Relaxed structures from a DFT study of these cases:
- an N vacancy with added 2 H near the interface of SiO2 on GaN(1-100)
- an N vacancy near the interface of SiO2 on GaN(1-100)

They can include metastable forms and reference structures, such as a clean host or a free molecule. Learned potentials proposed many of the starting structures, and made any amorphous part.

A periodic cell (Ga80H6N79O70Si35, charge +5), relaxed in r2SCAN:
270
Lattice="12.7344 0 0 0 10.3688 0 -0.7418 0.9081 25.2844" pbc="T T T"
N 10.873 4.701 0.483
Ga 10.89 2.724 0.595
Ga 1.391 2.784 0.621
N 1.378 4.738 0.631
N 4.569 4.821 0.581
Ga 10.927 7.932 0.619
Ga 1.389 8.031 0.592
N 10.843 9.886 0.613
N 1.453 10.014 0.563
Ga 4.585 2.866 0.745
N 7.709 4.614 0.695
Ga 4.541 8.044 0.738
Ga 7.734 8.002 0.659
N 4.612 9.998 0.785
Ga 7.722 2.69 0.905
N 7.691 9.962 0.875
Ga 12.515 0.234 1.447
N 12.508 2.182 1.545
Ga 12.483 5.424 1.456
Ga 2.962 5.47 1.53
Ga 2.979 0.275 1.638
N 2.969 2.224 1.633
Ga 6.15 5.421 1.61
Ga 9.317 5.368 1.555
N 9.339 7.311 1.609
N 2.922 7.409 1.639
N 6.148 7.361 1.643
N 12.539 7.374 1.568
Ga 9.332 0.205 1.686
N 9.387 2.148 1.713
Ga 6.137 0.257 1.787
N 6.101 2.196 1.794
N 12.5 4.789 3.338
N 12.516 9.979 3.349
Ga 12.506 2.827 3.369
Ga 2.957 2.857 3.439
N 2.963 4.811 3.39
N 9.333 4.777 3.424
Ga 2.938 8.03 3.449
Ga 9.341 7.984 3.425
Ga 12.521 8.02 3.384
Ga 9.357 2.825 3.488
N 6.138 4.803 3.464
Ga 6.147 8.006 3.463
N 9.341 9.936 3.506
N 2.956 9.985 3.466
Ga 6.135 2.854 3.553
N 6.139 9.952 3.579
Ga 10.953 0.24 4.327
Ga 1.345 0.262 4.311
N 1.35 2.214 4.348
Ga 1.355 5.443 4.271
Ga 7.744 5.436 4.334
Ga 10.939 5.436 4.292
Ga 4.532 5.453 4.336
Ga 7.755 0.24 4.4
Ga 4.531 0.26 4.398
N 4.523 2.21 4.421
N 7.759 2.195 4.425
N 10.955 2.194 4.389
N 1.347 7.391 4.383
N 4.534 7.396 4.39
N 7.75 7.378 4.394
N 10.947 7.382 4.372
Ga 1.36 2.856 6.157
Ga 4.54 2.865 6.21
Ga 7.746 2.851 6.218
Ga 10.934 2.856 6.184
N 1.369 4.811 6.153
N 4.543 4.817 6.202
N 7.735 4.806 6.205
N 10.929 4.814 6.184
Ga 4.54 8.046 6.198
Ga 7.738 8.043 6.197
Ga 10.941 8.045 6.179
Ga 1.365 8.05 6.186
N 1.355 10.001 6.19
N 4.539 9.992 6.245
N 10.936 9.992 6.208
N 7.747 9.988 6.259
Ga -0.196 5.469 7.027
Ga 9.323 5.464 7.033
Ga 2.943 0.279 7.091
Ga 6.136 0.273 7.108
Ga 9.347 0.279 7.093
Ga 12.517 0.279 7.088
N 2.94 2.227 7.119
N 6.148 2.225 7.14
N 12.51 2.229 7.137
Ga 2.948 5.467 7.071
Ga 6.135 5.464 7.075
N 6.14 7.411 7.146
N 9.352 7.408 7.144
N 9.348 2.231 7.164
N 2.944 7.415 7.155
N 12.519 7.413 7.187
Ga -0.22 2.874 8.927
Ga 2.962 2.887 8.906
Ga 6.142 2.883 8.932
N 2.94 4.84 8.94
N 6.139 4.837 8.947
Ga 6.115 8.073 8.944
Ga 9.324 8.098 8.928
Ga 9.32 2.87 8.964
N -0.204 4.835 8.954
N 9.326 4.83 8.972
Ga -0.168 8.093 8.991
Ga 2.962 8.074 8.962
N -0.223 10.03 8.984
N 2.955 10.016 8.958
N 6.136 10.015 8.974
N 9.332 10.035 8.987
Ga 10.934 5.594 9.527
N 1.363 2.237 9.847
N 4.555 2.241 9.849
Ga 1.383 5.529 9.841
Ga 4.537 5.492 9.816
Ga 7.708 5.48 9.812
Ga 1.397 10.652 9.84
Ga 7.71 10.692 9.836
Ga 10.918 10.675 9.832
N 7.728 2.272 9.932
N 10.923 2.277 9.943
N 4.53 7.441 9.941
N 7.76 7.423 9.869
Ga 4.538 10.657 9.861
N 10.919 7.436 9.96
N 1.401 7.465 10.012
Ga 4.55 2.898 11.63
Ga 1.426 2.957 11.591
N 4.544 4.856 11.643
Ga 7.676 8.15 11.603
Ga 10.902 2.866 11.749
N 7.72 4.843 11.716
N 1.367 4.904 11.677
N 1.383 9.989 11.747
N 4.504 10.03 11.708
N 7.706 10.056 11.689
Ga 7.681 2.874 11.763
Ga 4.52 8.098 11.764
Ga 10.986 8.079 11.769
N 10.944 10.011 11.761
Ga 1.454 8.062 11.885
N 10.84 4.755 12.343
Ga -0.18 10.769 12.351
N 2.958 2.298 12.525
Ga 9.192 5.662 12.459
N 9.307 2.202 12.639
N -0.156 2.276 12.599
Ga 2.999 5.481 12.611
Ga 6.081 5.454 12.608
O -0.201 7.344 12.622
N 6.195 7.403 12.57
Ga 9.29 10.655 12.579
N 6.094 2.22 12.724
Ga 6.082 10.629 12.658
Ga 2.971 10.694 12.723
Ga -0.07 5.455 12.774
N 9.37 7.519 12.797
N 3.012 7.438 13.039
H 10.843 4.477 13.343
H 9.313 2.449 13.629
O 2.884 4.541 14.131
Si 2.933 2.953 14.162
O 6.117 4.513 14.161
Si 6.185 8.009 14.213
O 6.045 9.597 14.177
O 9.238 9.862 14.233
H 2.821 10.347 14.193
Si 0.086 2.812 14.269
Si 5.807 2.95 14.327
O -0.144 4.407 14.307
Si 8.972 8.31 14.305
O 1.549 2.363 14.789
O 4.324 2.48 14.821
Si 3.472 7.541 14.848
O 5.04 7.071 14.854
O 7.641 7.631 14.876
O 11.695 1.915 15.042
O 10.083 5.461 15.308
O 6.755 2.309 15.439
O 3.634 8.964 15.64
O 10.007 8.049 15.714
O 2.596 6.561 15.794
H 10.356 8.909 16.041
Si 10.743 6.628 16.221
O 12.239 7.025 16.375
O 8.149 4.088 16.639
Si 9.644 4.501 16.632
Si 11.507 1.979 16.656
Si 7.308 2.677 16.898
O 10.684 3.369 16.907
O 10.68 0.722 17.23
O 8.219 1.394 17.159
O 0.201 2.171 17.311
Si 3.918 9.135 17.259
Si 2.789 6.374 17.43
O 10.073 5.881 17.599
O 0.456 9.113 17.62
O 2.824 10.254 17.689
Si 0.132 7.556 17.846
O 3.689 7.64 17.861
O 5.326 9.569 17.94
O 3.434 5.001 17.956
O 6.395 3.067 18.129
O 1.306 6.512 18.1
Si 9.338 0.894 18.185
Si 1.534 9.904 18.59
O 8.997 9.822 18.755
Si 0.565 2.316 18.901
O 11.597 7.441 18.852
O 1.708 3.39 19.009
Si 3.151 4.021 19.248
Si 10.303 6.581 19.249
O 0.973 0.825 19.347
O 9.527 2.082 19.256
O 4.221 2.829 19.38
O 8.938 7.365 19.398
Si 5.792 2.541 19.555
O 1.905 8.768 19.644
Si 5.618 9.837 19.552
O 6.137 0.984 19.683
O 12.004 2.831 19.693
Si 8.491 8.847 19.956
O 6.883 8.923 20.062
O 10.599 5.436 20.278
Si 10.693 2.211 20.404
O 4.258 9.694 20.429
O 3.107 4.812 20.635
O 6.459 3.248 20.84
O 11.013 11.072 20.809
Si 2.988 8.748 20.858
O 3.634 7.308 20.957
O 5.566 5.654 21.15
O 8.265 5.081 21.261
O 9.385 9.089 21.276
O 10.171 3.218 21.539
Si 3.984 5.855 21.486
Si 6.737 4.64 21.617
Si 9.822 4.794 21.594
O 12.043 8.852 21.817
Si 10.746 9.833 21.823
O 2.058 9.089 22.107
Si 0.594 9.212 22.798
O 10.4 5.501 22.928
O 3.541 5.728 23.044
O 0.322 10.804 23.073
O 6.674 4.642 23.225
O 10.551 10.488 23.264
O 2.624 0.869 23.798
O 5.426 11.049 23.847
O 8.211 11.016 23.785
O 8.289 6.564 23.909
O 5.637 6.827 24.094
Si 1.086 1.257 24.213
Si 9.879 6.412 24.184
O 0.574 8.362 24.158
Si 9.728 1.051 24.263
O 0.753 2.817 24.312
Si 6.9 5.86 24.258
Si 4.043 6.597 24.312
O 10.445 7.89 24.343
O 10.049 2.62 24.352
H 7.082 8.7 24.44
Si 6.857 1.141 24.51
Si 4.026 1.286 24.453
O 4.077 2.882 24.492
O 3.457 8.07 24.462
O 6.968 2.71 24.643
H 0.655 6.004 24.954

A periodic cell (Ga80H6N79O70Si35, charge +5), relaxed in r2SCAN:
270
Lattice="12.7344 0 0 0 10.3688 0 -0.7418 0.9081 25.2844" pbc="T T T"
N 10.863 4.705 0.451
Ga 10.891 2.729 0.592
Ga 1.393 2.79 0.628
N 1.378 4.745 0.633
N 4.56 4.841 0.588
Ga 10.918 7.929 0.611
Ga 1.387 8.039 0.604
N 10.839 9.888 0.612
N 1.455 10.021 0.555
N 7.693 4.621 0.679
Ga 7.732 8.016 0.654
Ga 4.583 2.878 0.75
Ga 4.538 8.064 0.753
N 4.61 10.015 0.778
Ga 7.723 2.699 0.909
N 7.689 9.98 0.861
Ga 12.513 0.24 1.454
N 12.508 2.188 1.54
Ga 9.31 5.372 1.549
Ga 12.477 5.425 1.454
Ga 2.98 0.287 1.646
N 2.97 2.235 1.637
Ga 6.15 5.433 1.622
Ga 2.954 5.477 1.553
N 9.333 7.316 1.599
N 2.92 7.418 1.64
N 6.147 7.374 1.639
N 12.533 7.378 1.555
Ga 9.331 0.211 1.691
N 9.389 2.155 1.706
Ga 6.137 0.269 1.788
N 6.099 2.208 1.789
N 12.505 4.794 3.33
N 12.527 9.982 3.343
Ga 12.513 2.832 3.373
N 2.97 4.818 3.4
N 9.34 4.782 3.411
Ga 9.347 7.985 3.427
Ga 12.525 8.02 3.384
Ga 9.367 2.83 3.49
Ga 2.965 2.863 3.45
N 6.149 4.81 3.463
Ga 2.945 8.036 3.459
Ga 6.157 8.013 3.47
N 9.349 9.939 3.501
N 2.967 9.992 3.463
Ga 6.145 2.861 3.557
N 6.149 9.959 3.572
Ga 10.963 0.241 4.331
Ga 1.355 0.266 4.317
N 1.359 2.219 4.348
Ga 1.356 5.446 4.288
Ga 7.76 5.439 4.348
Ga 10.946 5.436 4.301
Ga 4.546 5.459 4.347
Ga 7.765 0.244 4.406
Ga 4.544 0.264 4.404
N 4.535 2.216 4.422
N 7.768 2.201 4.421
N 10.963 2.195 4.384
N 1.354 7.395 4.378
N 4.545 7.402 4.391
N 7.758 7.382 4.39
N 10.954 7.384 4.362
Ga 1.375 2.864 6.163
Ga 4.563 2.869 6.216
Ga 7.768 2.859 6.221
Ga 10.95 2.858 6.186
N 1.378 4.817 6.162
N 4.57 4.82 6.203
N 7.764 4.811 6.208
N 10.947 4.812 6.176
Ga 1.38 8.047 6.192
Ga 4.564 8.047 6.208
Ga 7.761 8.041 6.205
Ga 10.957 8.039 6.181
N 1.378 10.001 6.186
N 4.563 9.995 6.244
N 10.955 9.991 6.201
N 7.764 9.989 6.252
Ga -0.197 0.275 7.088
Ga 2.966 0.279 7.091
Ga 6.161 0.274 7.117
Ga 9.364 0.274 7.096
N -0.204 2.226 7.132
N 2.961 2.228 7.117
N 6.169 2.228 7.144
Ga -0.2 5.465 7.069
Ga 2.969 5.468 7.068
Ga 6.166 5.465 7.088
Ga 9.361 5.459 7.078
N 9.369 7.408 7.135
N 9.365 2.227 7.158
N -0.194 7.413 7.174
N 2.967 7.417 7.155
N 6.161 7.413 7.155
Ga -0.198 2.886 8.922
Ga 2.995 2.886 8.906
Ga 6.178 2.887 8.941
N 2.986 4.839 8.933
Ga 9.372 8.072 8.931
Ga 9.348 2.882 8.96
N -0.191 4.842 8.959
N 6.176 4.84 8.961
N 9.365 4.834 8.965
Ga -0.167 8.069 8.987
Ga 2.997 8.074 8.967
Ga 6.163 8.073 8.962
N -0.191 10.018 8.973
N 2.993 10.017 8.956
N 6.168 10.017 8.979
N 9.354 10.022 8.975
N 1.393 2.231 9.843
Ga 1.417 5.52 9.803
Ga 4.575 5.499 9.823
Ga 7.763 5.478 9.824
Ga 10.954 5.495 9.805
Ga 1.424 10.645 9.82
Ga 7.749 10.685 9.847
Ga 10.94 10.672 9.808
N 4.585 2.246 9.86
N 7.759 2.269 9.938
N 10.954 2.255 9.921
N 7.794 7.425 9.886
N 10.954 7.436 9.938
Ga 4.575 10.66 9.864
N 4.567 7.448 9.956
N 1.437 7.459 10.004
Ga 4.597 2.917 11.635
Ga 1.473 2.958 11.574
Ga 7.774 8.137 11.644
Ga 10.92 2.921 11.707
N 1.424 4.899 11.657
N 4.589 4.875 11.659
N 7.788 4.851 11.747
Ga 10.992 8.096 11.733
N 1.425 9.995 11.741
N 4.549 10.045 11.718
N 10.965 10.027 11.733
N 7.752 10.063 11.699
Ga 7.728 2.892 11.764
N 10.933 4.869 11.762
Ga 4.594 8.111 11.776
Ga 1.489 8.064 11.868
Ga -0.162 10.754 12.301
Ga 9.34 5.619 12.443
N 2.992 2.311 12.54
Ga -0.153 5.468 12.494
N 9.364 2.236 12.64
N -0.134 2.273 12.594
Ga 3.033 5.491 12.613
Ga 6.154 5.487 12.604
O -0.169 7.347 12.578
N 6.253 7.433 12.608
Ga 9.333 10.671 12.603
N 6.133 2.247 12.742
Ga 6.14 10.645 12.664
Ga 3.012 10.699 12.711
N 9.419 7.503 12.774
N 3.066 7.448 13.061
H 9.37 2.509 13.623
O 2.842 4.555 14.143
Si 0.104 2.708 14.241
Si 2.966 2.97 14.163
O -0.161 4.37 14.183
O 6.077 4.575 14.174
Si 6.296 8.066 14.247
O 6.061 9.646 14.203
O 9.323 9.862 14.224
H 2.832 10.386 14.187
Si 5.841 3.003 14.326
Si 9.171 8.292 14.367
O 1.569 2.4 14.827
O 4.358 2.522 14.844
Si 3.54 7.565 14.831
O 5.119 7.177 14.931
O 7.752 7.711 14.898
H -0.034 4.948 14.983
O 11.732 1.914 15.108
O 9.976 5.209 15.311
O 6.842 2.434 15.435
O 10.307 7.855 15.476
O 3.572 8.99 15.665
O 2.692 6.559 15.813
O -0.369 6.221 15.919
Si 10.786 6.461 16.002
Si 11.513 1.932 16.719
Si 9.676 4.434 16.745
H 0.272 6.353 16.666
Si 7.278 2.639 16.959
O 10.802 3.37 17.02
O 8.203 4.012 16.998
O 8.101 1.293 17.193
Si 3.887 9.191 17.248
O 10.623 0.733 17.27
O 0.211 1.986 17.434
Si 2.775 6.455 17.438
O 10.21 5.908 17.554
O 0.297 9.304 17.742
O 2.801 10.319 17.731
O 1.178 6.679 17.928
O 3.574 7.749 17.948
O 5.293 9.608 17.929
O 6.22 2.92 18.101
O 3.336 5.115 18.103
Si 9.274 0.865 18.185
Si 0.412 7.929 18.621
Si 1.458 10.145 18.55
O 8.955 9.825 18.823
Si 0.497 2.374 19.004
O 1.527 3.57 19.005
O 11.686 7.447 19.041
O 9.427 2.081 19.244
Si 10.32 6.576 19.189
O 4.026 2.744 19.261
Si 3.041 4.01 19.29
O 8.956 7.366 19.344
O 1.115 0.963 19.546
Si 5.604 2.5 19.542
O 1.597 8.732 19.575
Si 5.55 9.782 19.556
O 5.911 0.95 19.84
O 11.906 2.81 19.757
Si 8.451 8.806 19.96
O 6.826 8.885 20.048
O 10.508 5.391 20.207
O 4.118 9.47 20.322
Si 10.555 2.198 20.418
O 6.224 3.34 20.769
O 3.113 4.582 20.779
O 3.218 7.084 20.782
Si 2.849 8.611 20.825
O 10.886 11.054 20.809
O 8.149 5.093 21.197
O 5.455 5.777 21.16
O 9.312 9.027 21.311
O 10.024 3.219 21.532
Si 9.71 4.808 21.544
Si 3.866 5.795 21.512
Si 6.613 4.696 21.575
O 11.995 8.874 21.791
Si 10.656 9.812 21.835
O 1.953 9.078 22.023
Si 0.518 9.241 22.808
O 10.327 5.526 22.855
O 3.455 5.798 23.066
O 0.307 10.834 23.061
O 6.579 4.659 23.181
O 10.534 10.471 23.276
O 2.622 0.862 23.778
O 8.206 11.043 23.773
O 5.422 11.08 23.834
O 8.249 6.541 23.872
O 5.606 6.839 24.078
Si 1.09 1.267 24.216
Si 6.858 5.855 24.244
Si 9.841 6.411 24.156
O 0.547 8.384 24.15
Si 9.722 1.058 24.273
O 10.067 2.621 24.345
O 0.769 2.829 24.309
Si 4.019 6.632 24.341
O 10.402 7.893 24.314
Si 4.018 1.3 24.45
H 7.075 8.706 24.433
Si 6.854 1.17 24.505
O 4.049 2.897 24.485
O 3.444 8.112 24.457
O 6.971 2.742 24.628
H 0.662 6.007 24.957

A periodic cell (Ga80H6N79O70Si35, charge +5), relaxed in r2SCAN:
270
Lattice="12.7344 0 0 0 10.3688 0 -0.7418 0.9081 25.2844" pbc="T T T"
N 10.862 4.707 0.455
Ga 10.884 2.73 0.593
Ga 1.386 2.787 0.629
N 1.372 4.743 0.636
N 4.557 4.837 0.59
Ga 10.914 7.933 0.617
Ga 1.382 8.035 0.601
N 10.834 9.89 0.61
N 1.447 10.018 0.556
N 7.694 4.622 0.688
Ga 7.726 8.014 0.66
Ga 4.576 2.875 0.753
Ga 4.533 8.059 0.753
N 4.604 10.012 0.783
Ga 7.716 2.699 0.91
N 7.682 9.977 0.868
Ga 12.506 0.238 1.454
N 12.501 2.186 1.543
Ga 12.473 5.425 1.458
Ga 2.972 0.283 1.647
N 2.962 2.232 1.639
Ga 6.145 5.43 1.626
Ga 9.309 5.372 1.554
Ga 2.949 5.474 1.553
N 9.329 7.316 1.605
N 2.913 7.415 1.642
N 6.141 7.371 1.644
N 12.53 7.377 1.56
Ga 9.325 0.211 1.691
N 9.382 2.155 1.709
Ga 6.13 0.267 1.792
N 6.093 2.207 1.794
N 12.494 4.792 3.335
N 12.514 9.98 3.345
Ga 12.501 2.83 3.375
N 2.959 4.816 3.403
N 9.33 4.781 3.418
Ga 9.336 7.984 3.431
Ga 12.516 8.019 3.387
Ga 9.355 2.829 3.493
Ga 2.953 2.861 3.452
N 6.138 4.808 3.47
Ga 2.934 8.033 3.46
Ga 6.146 8.011 3.473
N 9.337 9.938 3.503
N 2.954 9.989 3.466
Ga 6.133 2.859 3.561
N 6.137 9.957 3.576
Ga 10.95 0.24 4.333
Ga 1.341 0.264 4.319
Ga 1.344 5.444 4.291
Ga 10.934 5.435 4.306
Ga 7.753 0.243 4.408
Ga 4.53 0.262 4.405
N 1.346 2.217 4.352
N 4.522 2.214 4.426
N 7.757 2.2 4.426
N 10.951 2.194 4.388
Ga 7.748 5.438 4.354
Ga 4.533 5.457 4.351
N 1.343 7.393 4.383
N 4.532 7.4 4.394
N 7.747 7.38 4.396
N 10.944 7.383 4.368
Ga 1.357 2.862 6.165
Ga 4.545 2.867 6.219
Ga 7.751 2.857 6.226
Ga 10.932 2.856 6.19
N 1.359 4.816 6.169
N 4.552 4.818 6.21
N 7.747 4.81 6.22
N 10.928 4.811 6.184
Ga 1.362 8.045 6.195
Ga 4.546 8.045 6.21
Ga 7.744 8.038 6.209
Ga 10.94 8.038 6.185
N 1.359 9.999 6.189
N 4.544 9.992 6.247
N 10.937 9.989 6.206
N 7.747 9.986 6.255
Ga 2.946 0.276 7.092
Ga 6.143 0.272 7.115
Ga 9.346 0.273 7.099
Ga 12.518 0.273 7.092
N 2.943 2.226 7.122
N 6.151 2.227 7.148
N 12.512 2.224 7.137
Ga 2.95 5.465 7.073
Ga 6.147 5.463 7.096
Ga 9.345 5.458 7.088
Ga 12.514 5.463 7.076
N 9.351 7.406 7.141
N 9.347 2.225 7.165
N -0.212 7.412 7.181
N 2.949 7.414 7.159
N 6.143 7.41 7.158
Ga -0.224 2.884 8.925
Ga 2.971 2.884 8.909
Ga 6.156 2.885 8.944
N 2.96 4.835 8.942
Ga 9.349 8.07 8.936
Ga 9.325 2.881 8.966
N -0.217 4.84 8.969
N 6.151 4.839 8.976
N 9.345 4.833 8.982
Ga -0.192 8.067 8.993
Ga 2.972 8.071 8.969
Ga 6.139 8.069 8.964
N -0.216 10.016 8.98
N 2.967 10.015 8.959
N 6.144 10.014 8.976
N 9.331 10.021 8.98
N 1.367 2.227 9.845
Ga 1.389 5.521 9.809
Ga 4.546 5.493 9.834
Ga 7.74 5.477 9.834
Ga 10.935 5.494 9.824
Ga 1.399 10.641 9.825
Ga 7.722 10.684 9.845
Ga 10.915 10.671 9.814
N 4.563 2.243 9.863
N 7.734 2.269 9.945
N 10.929 2.256 9.929
N 7.769 7.423 9.888
N 10.929 7.433 9.947
Ga 4.552 10.656 9.859
N 4.54 7.441 9.959
N 1.413 7.459 10.009
Ga 4.575 2.906 11.637
Ga 1.433 2.958 11.571
Ga 7.745 8.137 11.643
Ga 10.889 2.919 11.715
N 1.389 4.902 11.659
N 4.551 4.865 11.684
Ga 10.959 8.095 11.742
N 4.524 10.039 11.71
N 10.934 10.025 11.739
N 7.716 10.063 11.694
Ga 7.699 2.892 11.772
N 7.763 4.852 11.761
N 10.911 4.865 11.808
Ga 4.564 8.107 11.775
N 1.396 9.99 11.751
Ga 1.454 8.057 11.874
Ga -0.193 10.749 12.31
N 2.963 2.303 12.528
Ga -0.182 5.469 12.543
Ga 9.312 5.624 12.469
N 9.332 2.236 12.643
N -0.173 2.269 12.6
Ga 2.995 5.483 12.614
Ga 6.129 5.491 12.609
O -0.201 7.35 12.581
N 6.218 7.433 12.601
Ga 9.297 10.673 12.595
Ga 6.111 10.641 12.666
Ga 2.989 10.682 12.703
N 6.103 2.247 12.757
N 9.38 7.511 12.777
N 3.029 7.427 13.076
H 9.343 2.497 13.63
Si 0.083 2.716 14.242
Si 2.91 2.903 14.156
O 0.12 4.412 14.245
O 2.629 4.503 14.15
O 6.032 4.585 14.18
Si 6.254 8.062 14.242
O 6.01 9.641 14.2
O 9.237 9.881 14.217
H 2.866 10.383 14.187
Si 5.812 3.012 14.338
H 1.145 4.611 14.38
Si 9.113 8.308 14.369
O 1.535 2.285 14.806
O 4.313 2.567 14.848
Si 3.512 7.549 14.85
O 5.089 7.16 14.924
O 7.702 7.703 14.89
O 11.656 2.024 15.113
O 10.145 5.247 15.282
O 6.776 2.443 15.47
O 10.224 7.905 15.486
O 3.552 8.974 15.671
O 2.701 6.516 15.836
O -0.306 6.715 15.923
Si 10.856 6.561 15.982
H 0.313 6.154 16.406
Si 11.528 1.998 16.741
Si 9.736 4.505 16.707
O 8.232 4.115 16.847
Si 7.354 2.712 16.938
O 8.26 1.41 17.103
O 10.786 3.402 17.093
O 10.722 0.759 17.34
Si 3.915 9.174 17.25
O 0.26 2.084 17.374
O 10.273 5.957 17.524
Si 2.826 6.413 17.471
O 0.387 9.229 17.675
O 2.849 10.313 17.742
O 3.627 7.724 17.94
O 5.328 9.597 17.915
O 1.271 6.574 18.033
O 3.442 5.074 18.09
Si 9.326 0.91 18.183
O 6.391 2.962 18.169
Si 1.489 10.099 18.525
Si 0.476 7.862 18.574
O 8.909 9.877 18.78
Si 0.543 2.378 18.965
O 1.623 3.525 19.012
O 11.744 7.456 19.05
O 4.132 2.73 19.244
Si 10.371 6.605 19.171
O 9.449 2.099 19.275
Si 3.131 3.982 19.285
O 9.011 7.407 19.306
O 1.088 0.93 19.479
Si 5.582 9.769 19.546
Si 5.703 2.491 19.561
O 1.631 8.714 19.561
O 11.954 2.825 19.722
O 5.983 0.93 19.824
Si 8.474 8.832 19.926
O 6.849 8.858 20.037
O 10.529 5.416 20.193
O 4.146 9.471 20.312
Si 10.613 2.221 20.413
O 6.273 3.31 20.825
O 3.184 4.566 20.769
O 3.266 7.082 20.786
Si 2.874 8.605 20.812
O 10.95 11.078 20.805
O 8.186 5.089 21.203
O 5.502 5.768 21.17
O 9.338 9.07 21.271
O 10.104 3.247 21.534
Si 9.753 4.827 21.537
Si 3.911 5.789 21.51
Si 6.656 4.688 21.594
O 12.005 8.873 21.795
Si 10.684 9.835 21.819
O 1.971 9.071 22.011
Si 0.536 9.234 22.8
O 10.347 5.552 22.855
O 3.48 5.787 23.061
O 0.313 10.826 23.058
O 6.617 4.662 23.199
O 10.531 10.488 23.261
O 2.618 0.858 23.783
O 8.2 11.037 23.779
O 5.416 11.071 23.84
O 8.259 6.56 23.888
O 5.612 6.838 24.088
O 0.565 8.381 24.146
Si 1.086 1.263 24.216
Si 9.851 6.423 24.16
Si 9.716 1.059 24.269
O 10.052 2.625 24.347
O 0.762 2.824 24.312
Si 6.871 5.864 24.255
Si 4.024 6.626 24.34
O 10.416 7.902 24.324
H 7.069 8.709 24.44
Si 6.847 1.162 24.51
Si 4.013 1.296 24.454
O 4.044 2.893 24.49
O 3.446 8.104 24.459
O 6.956 2.734 24.635
H 0.655 6.005 24.96
